First-principles data

formula & symmetry & theory & magnetic moment per atom [μB/atom] \\
\hline
hexagonal Ta$_{3}$VS$_{6}$ & P6$_{3}$22 & r2SCAN & 0.0 \\
monoclinic La$_{3}$Mn$_{4}$AmO$_{12}$ & Pm & r2SCAN+U & 0.5 \\
tetragonal Tl$_{2}$OsBr$_{6}$ & I4/mmm & r2SCAN+rVV10 & 0.0 \\
Mn3TiO8 & R-3m & r2SCAN+U+rVV10 & 0.0 \\